DFT results

Compound	Symmetry	System	Method	Remark	Result
Y$_2$Rh$_3$Sn$_5$	Cmc2$_1$, orthorhombic	DFT-r2SCAN optimised structure, a$_0$ < c$_0$ < b$_0$	r2SCAN + Boltzmann transport with a constant relaxation time	this method missed its lab check on Hall coefficients for a constant mean free path; so anisotropic that a polycrystal's value can lie far from the mean	ordinary R$_H$ (B ∥ a, B → 0, 295 K) 8.15 ×10⁻¹⁰ m³/C; ordinary Hall coefficient for B ∥ b and ω$_{cτ}$ ≪ 1 at 295 K (R$_H$ < 0 for electrons) 3.34 ×10⁻¹⁰ m³/C; initial slope dρ_H/dB of the ordinary Hall resistivity at 295 K for B ∥ c (negative if electron-like) 6.72 ×10⁻¹⁰ m³/C; directional mean of the ordinary Hall coefficient for ω$_{cτ}$ ≪ 1 at 295 K (R$_H$ < 0 for electrons) 6.07 ×10⁻¹⁰ m³/C
BaZnGe	P63/mmc	r2SCAN structure	LAK + Boltzmann transport with a constant mean free path	the same calculation in r2SCAN missed its lab check; the mean Hall coefficient's sign depends on the scattering that is assumed; so anisotropic that a polycrystal's value can lie far from the mean	ordinary R$_H$ (B ∥ a, B → 0, 295 K) -34.0 ×10⁻¹⁰ m³/C; initial slope dρ_H/dB of the ordinary Hall resistivity at 295 K for B ∥ c (negative if electron-like) 14.2 ×10⁻¹⁰ m³/C; directional mean of the ordinary Hall coefficient for ω$_{cτ}$ ≪ 1 at 295 K (R$_H$ < 0 for electrons) -17.9 ×10⁻¹⁰ m³/C
tetragonal TaNi$_3$	-	r2SCAN-optimized geometry	LAK + Boltzmann transport with a constant mean free path	the same calculation in r2SCAN missed its lab check	ordinary R$_H$ (B ∥ a, B → 0, 295 K) 1.83 ×10⁻¹⁰ m³/C; initial slope dρ_H/dB of the ordinary Hall resistivity at 295 K for B ∥ c (negative if electron-like) -0.013 ×10⁻¹⁰ m³/C; directional mean of the ordinary Hall coefficient for ω$_{cτ}$ ≪ 1 at 295 K (R$_H$ < 0 for electrons) 1.22 ×10⁻¹⁰ m³/C
SrZn$_{11}$	I4$_1$/amd, tetragonal	r2SCAN-optimized geometry	r2SCAN + Boltzmann transport with a constant mean free path	this method missed its lab check; the mean Hall coefficient's sign depends on the scattering that is assumed; the bands' parts of the mean Hall coefficient nearly cancel, so unequal scattering could change even its sign	ordinary R$_H$ (B ∥ a, B → 0, 295 K) 3.56 ×10⁻¹⁰ m³/C; initial slope dρ_H/dB of the ordinary Hall resistivity at 295 K for B ∥ c (negative if electron-like) -0.080 ×10⁻¹⁰ m³/C; directional mean of the ordinary Hall coefficient for ω$_{cτ}$ ≪ 1 at 295 K (R$_H$ < 0 for electrons) 2.35 ×10⁻¹⁰ m³/C
anti-Th3P4-type La$_4$Sb$_3$	-	r2SCAN-optimized geometry	HSE06 + Boltzmann transport with a constant mean free path	the same calculation in r2SCAN missed its lab check; without dispersion, so weakly bound layers or chains may lie too far apart; the mean Hall coefficient's sign depends on the scattering that is assumed	ordinary low-field Hall coefficient R$_H$ at 295 K (negative for electrons) -2.49 ×10⁻¹⁰ m³/C
L21 ScAu$_2$In	-	r2SCAN-optimized geometry	HSE06 + Boltzmann transport with a constant relaxation time	the same calculation in r2SCAN missed its lab check on Hall coefficients for a constant mean free path; the mean Hall coefficient's sign depends on the scattering that is assumed	ordinary low-field Hall coefficient R$_H$ at 295 K (negative for electrons) -0.108 ×10⁻¹⁰ m³/C
InBi	P4/nmm	-	r2SCAN + Boltzmann transport with electron-phonon scattering	this method missed its lab check on Hall coefficients for a constant mean free path; without dispersion, so weakly bound layers or chains may lie too far apart; the functionals disagree on the Hall coefficient's sign	ordinary R$_H$ (B ∥ a, B → 0, 295 K) -15.6 ×10⁻¹⁰ m³/C; initial slope dρ_H/dB of the ordinary Hall resistivity at 295 K for B ∥ c (negative if electron-like) -9.49 ×10⁻¹⁰ m³/C; directional mean of the ordinary Hall coefficient for ω$_{cτ}$ ≪ 1 at 295 K (R$_H$ < 0 for electrons) -13.5 ×10⁻¹⁰ m³/C; phonon-limited μ$_H$ at 295 K (from directional averages) 28 cm²/(V s)
NaAuIn$_2$	Cmcm, orthorhombic	DFT-r2SCAN optimised structure, a$_0$ < c$_0$ < b$_0$	LAK + Boltzmann transport with a constant relaxation time	the same calculation in r2SCAN missed its lab check on Hall coefficients for a constant mean free path; the mean Hall coefficient's sign depends on the scattering that is assumed	ordinary R$_H$ (B ∥ a, B → 0, 295 K) -4.25 ×10⁻¹⁰ m³/C; ordinary Hall coefficient for B ∥ b and ω$_{cτ}$ ≪ 1 at 295 K (R$_H$ < 0 for electrons) -0.597 ×10⁻¹⁰ m³/C; initial slope dρ_H/dB of the ordinary Hall resistivity at 295 K for B ∥ c (negative if electron-like) 2.27 ×10⁻¹⁰ m³/C; directional mean of the ordinary Hall coefficient for ω$_{cτ}$ ≪ 1 at 295 K (R$_H$ < 0 for electrons) -0.862 ×10⁻¹⁰ m³/C